ZnMnO3 (R-3), (0001) surface / HSE06, as a correction to r2SCAN+rVV10 / HSE06 ionization potential 7.18 eV / E_vac − EC (HSE06) 3.80 eV
PbLaCuS3 (Pnma), (001) surface / HSE06, as a correction to r2SCAN+rVV10 (remark: from the mean of two faces 0.3 eV apart) / HSE06 ionization potential 5.55 eV / EA (HSE06, most stable surface) 3.22 eV
chalcopyrite cadmium silicon diarsenide(1 1 0) surface (I-42d, #122) / HSE06, as a correction to r2SCAN+rVV10 / HSE06 ionization potential 5.30 eV / EA (HSE06, most stable surface) 3.79 eV [experiment: CdSiAs2 (chalcopyrite, I-42d): electron affinity = 3.85 eV]
ZrOTe(0 0 1) surface (P4/nmm, #129) / HSE06, as a correction to r2SCAN+rVV10 / HSE06 ionization potential 5.43 eV / E_vac − EC (HSE06) 4.26 eV
LiNbO3-type zinc tin trioxide(11-20) surface / HSE06, as a correction to r2SCAN+rVV10 / HSE06 ionization potential 8.65 eV / EA (HSE06, most stable surface) 5.47 eV
NbCoSn (F-43m), (110) surface / HSE06, as a correction to r2SCAN+rVV10 / HSE06 ionization potential 4.98 eV / EA (HSE06, most stable surface) 3.52 eV
K₂PbCr₂O₈(0001) surface (R-3m, #166) / HSE06, as a correction to r2SCAN+rVV10 / HSE06 ionization potential 5.58 eV / E_vac − EC (HSE06) 1.94 eV
dineodymium trisulfide (Nd₂S₃) (Pnma, #62), (0 1 3) face / HSE06, as a correction to r2SCAN+rVV10 (remark: about 1.7 eV more on a face of like energy; 4f levels left out) / HSE06 ionization potential 5.17 eV / E_vac − EC (HSE06) 4.01 eV
BaNi2(AsO4)2 (R-3), (0001) surface / HSE06, as a correction to r2SCAN+U+rVV10 / HSE06 ionization potential 5.92 eV / EA (HSE06, most stable surface) 1.01 eV
CuMgInTe₃(3 1 0) surface (C222₁, #20), against: Si / HSE06, as a correction to r2SCAN+rVV10 / HSE06 ionization potential 5.44 eV / E_vac − EC (HSE06) 3.94 eV
SrCuScTe₃(0 1 1) surface (Cmcm, #63) / HSE06, as a correction to r2SCAN+rVV10 / HSE06 ionization potential 5.11 eV / E_vac − EC (HSE06) 4.35 eV
bismuth(III) azide (Bi(N₃)₃) (P-1, #2), (0 1 0) face / HSE06, as a correction to r2SCAN+rVV10 / HSE06 ionization potential 7.49 eV / E_vac − EC (HSE06) 4.49 eV
calcium zirconium phosphate (CaZr₄(PO₄)₆) (R-3, #148), (11-20) face / HSE06, as a correction to r2SCAN+rVV10 / HSE06 ionization potential 10.90 eV / E_vac − EC (HSE06) 4.55 eV
Ag₂ZnSiTeS₃(1 1 0) surface (Cm, #8) / HSE06, as a correction to r2SCAN+rVV10 (remark: from the mean of two faces 0.7 eV apart; about 0.6 eV more on a face of like energy) / HSE06 ionization potential 5.64 eV / E_vac − EC (HSE06) 4.02 eV
chalcopyrite LISe(1 1 0) surface / HSE06, as a correction to r2SCAN+rVV10 / HSE06 ionization potential 6.60 eV / EA (HSE06, most stable surface) 3.89 eV
Cd4Te2SeS (I-4), (110) surface, against: CdTe / HSE06, as a correction to r2SCAN+rVV10 / HSE06 ionization potential 5.99 eV / E_vac − EC (HSE06) 4.44 eV